Computed values

compound & symmetry & system & functional & remark & result \\
\hline
dimanganese boride & Fddd, #70 & +3% biaxial strain in the (100) plane & TPSS & - & density of states within about 0.4 eV of the Fermi level 1.097 states/eV per atom \\
Y$_2$Ni$_2$Ga$_3$ intermetallic & C2/m, #12 & - & GAM & - & density of states within about 0.2 eV of the Fermi level 0.677 states/eV per atom \\
Cu2GaBSe4 & Ama2 & - & r²SCAN & doubtful: it includes the strain energy of another functional's geometry & energy of formation -0.33 eV/atom \\
Ba2SrSn2O7 & I4/mmm & at 5 GPa & r²SCAN & - & lattice constant a 4.071 Å; lattice constant c 21.17 Å; density 6.736 g/cm³; mean distance to the nearest neighbour 2.193 Å; shortest distance from O to its first shell of neighbours 2.017 Å; longest distance from O to its first shell of neighbours 2.061 Å \\
tantalum niobium chromium carbide Ta$_3$Nb$_2$CrC$_6$ & P3m1, #156 & - & optB86b-vdW & - & net moment 0.13 μB/atom \\
titanium cobalt nickel germanide TiCoNi$_2$Ge$_2$ & P4mm, #99 & - & HSE12s & - & net moment 0.62 μB/atom \\
Fe$_3$Co$_2$PdNi$_6$ intermetallic & Pm, #6 & - & PET-OMat-S (machine-learned potential) & - & volume 11.4 Å³/atom \\
MgZrPd & P-62m & - & optB88-vdW & - & theoretical band gap 0.00 eV \\
W$_5$Ag$_3$ intermetallic & C2/m, #12 & - & PET-OMat-S (machine-learned potential) & without LO-TO splitting & top optical phonon 205 cm-1 \\
W2ZrPd4Ge2Si2 & Immm & - & HSE & - & volume 15.4 Å³/atom \\
C$_2$Mo$_2$N$_4$Nb$_3$V & Cm, #8 & - & HSE12s & - & volume 10.1 Å³/atom \\
Ge$_2$SSeSn$_2$Te$_2$ & Pm, #6 & at 1 GPa & r²SCAN & - & volume 26.8 Å³/atom \\
CdGeO$_8$Zn$_5$ & Immm, #71 & on the lattice of Zn5CdSnO8 & HSE & - & mean distance to the nearest neighbour 2.056 Å; mean distance from the Ge site to its 6 nearest neighbours 1.920 Å \\
ScGaAl2O6 & P-3m1 & - & LAK & - & energy of formation -3.16 eV/atom \\
yttrium niobium oxide Y$_3$NbO$_7$ & Pnma, #62 & on the lattice of La3NbO7 & HSE12 & - & theoretical smallest direct gap 4.854 eV \\
hexagonal lithium peroxide & P6$_3$/mmc, #194 & -3% biaxial strain in the (10-10) plane & HSE & doubtful & hole mass (harmonic mean over directions) 1.931 m_e \\
Cd$_4$Hg$_3$S$_2$Se$_5$ & R3m, #160 & - & PET-OMat-S (machine-learned potential) & - & lowest optical phonon at the zone centre (negative if imaginary) -112.5 cm⁻¹ \\
BGa$_3$InP$_5$ & R3m, #160 & -0.75% biaxial strain in the (11-20) plane & GGA-PBEsol & - & volume 19.2 Å³/atom \\
BaC$_2$CoO$_6$ & R$\bar{3}$m, #166 & spins alternating (10-10) planes & r²SCAN & - & volume 12.2 Å³/atom \\
CdGeIn$_2$O$_5$ & P3m1, #156 & - & r²SCAN & doubtful: it includes the strain energy of another functional's geometry & energy of formation -1.28 eV/atom \\
Pb3ZrTi2O9 & P4/mmm & - & SevenNet-0 (machine-learned potential) & - & volume 13.4 Å³/atom \\
PdAu$_2$ intermetallic & C2/m, #12 & -3.6% uniaxial strain along [010], other dimensions held & MACE-MPA-0 (machine-learned potential) & - & energy relative to the unstrained cell 12.87 meV/atom; uniaxial stress, positive in tension -6.966 GPa \\
CoNi2InSb & P3m1 & - & PET-OMat-S (machine-learned potential) & without LO-TO splitting & top optical phonon 285 cm-1 \\
Ag$_3$Co$_3$Al intermetallic & R3m, #160 & spins ferromagnetic & v2-sregTM & - & theoretical band gap 0.00 eV \\